## a-In–Ga–Zn–O with cation ratio In:Ga:Zn = 2:1:1, Ga atom (bonded to 5 O at 1.83 to 2.25 Å), defect-free quenched configuration #6
LAK on r2SCAN geometries results
remark: such values missed their lab check; a learned potential made the glass
⁷¹Ga quadrupole coupling constant (C_Q): 21.8 MHz

## conversion of H$_{2}$O and GeHF(GeH$_{3}$)$_{2}$ to GeH$_{4}$ and GeHF(OH)(GeH$_{3}$) in an aqueous medium, non-ionized species at 1 mol·L⁻¹ in pure water, solvent not modeled explicitly
ωB97M-V/C-PCM//B3LYP-D4 results
remark: checked against only a few measurements
G(products) − G(reactants) at 25 °C: -17.5 kJ/mol

## interstitial O in a stack of orthorhombic Hf0.5Zr0.5O2 between W(001) electrodes with 6.0 more O per nm², in the electrode's outer plane at interface 2, 7.5×10¹³ per cm²
PBEsol results
remark: one site in one model
Bader charge on O: -1.20 e

## corundum-type gallium sesquioxide, F atom occupying an O lattice site (F$_{\mathrm{O}}$), direction-averaged, q = +1, n$_{def}$ = 1e20 cm⁻³, carrier-phonon scattering not included
HSE06 (partly with r2SCAN force constants) + T-matrix and Boltzmann transport results
remark: the same calculation in r2SCAN missed its lab check on dopants that give free carriers; the defect's scattering is probably a little low
relative lowering of the 300 K lattice thermal conductivity: 3.0 %
thermal resistivity increment ΔW (300 K): 2.1 m K/kW

## the gas-phase reaction BiH2(NCO) → BiH + HNCO
ωB97M-V//PBE0-D3(BJ) results
remark: not checked against measurements; spin-orbit coupling is treated only roughly
ΔH$_{rxn}$ at 298 K: 18.9 kJ/mol
reaction Gibbs free energy at 298 K and 1 bar: -18 kJ/mol
reaction Gibbs free energy at 500 K and 1 bar: -44 kJ/mol
reaction Gibbs free energy at 700 K and 1 bar: -70 kJ/mol

## pristine TiN(100), reaction Mo(NtBu)2(NMe2)2 → Mo(NtBu)2(NMe2)* + NMe2* (Mo(NtBu)2(NMe2)2 = bis(tert-butylimido)bis(dimethylamido)molybdenum) at a full inhibitor layer of acetylacetone (enol) (bound by Hacac → C5H7O2* + ½ H2; 3.4 per nm²), less one molecule per cell,, 1.78 nm² surface unit cell, gas-phase pressure of 10 Pa
transition-state theory on r2SCAN+rVV10 results
remark: not checked against measurements; an unconfirmed saddle; with estimated vibrations
k$_{B}$ T² d ln k/dT for the reaction from the adsorbed state at 250 °C: 2.38 eV
log10 of the pre-exponential factor for the reaction from the adsorbed state in s⁻¹ at 250 °C: 8.6
log10[k(250 °C)/s⁻¹] for the adsorbed precursor state reacting: -14.3
log10 of the probability of reaction per gas-surface collision at 250 °C: -27.1

## clean C54-TiSi$_{2}$(001) surface, reaction Hf(NMe2)4 → Hf(NMe2)3* + NMe2* (Hf(NMe2)4 = tetrakis(dimethylamido)hafnium) at a full inhibitor layer of bis(dimethylamino)dimethylsilane (bound by SiMe2(NMe2)2 → SiC4H12N* + C2H6N*; 1.3 per nm²), 1.57 nm² surface unit cell, gas-phase pressure of 10 Pa
transition-state theory on rev-vdW-DF2//r2SCAN+rVV10 results
remark: not checked against measurements; the inhibitors move aside, over an unknown barrier; the slab has a lower form; with estimated vibrations
log10[k(250 °C)/s⁻¹] for the adsorbed precursor state reacting: -22.6

## amorphous-phase Ta$_{2}$O$_{5}$, one H2O molecule, one amorphous cell, at the diffusion path's bottleneck, nearest atom 1.58 Å from its center in the gas-free matrix, minimum penetrant–matrix distance H–O 1.45 Å
rev-vdW-DF2 on r2SCAN+rVV10 geometries results
remark: not checked against measurements; a learned potential made the glass; bonds of the glass change; for the intact gas, which may also react with the glass; the gas reacts beyond the saddle; one of the path's saddles is unconfirmed, so the barrier may be too low; a lower path may be missing
activation energy for permeation, from the gas phase to the top of the easiest path through the glass: 1.63 eV
migration energy E$_{m}$ (deepest site to the peak of the lowest-barrier path across the glass): 2.27 eV